Simulation summary

Within r²SCAN+rVV10, ordered NaGaTe1.5Se0.5 [C2, No. 5] is found to have a mean Bader basin volume (Na) of 11.1 Å³, a mean Bader basin volume (Ga) of 16.8 Å³, a mean Bader basin volume (Te) of 50.2 Å³ and a mean Bader basin volume (Se) of 40.7 Å³.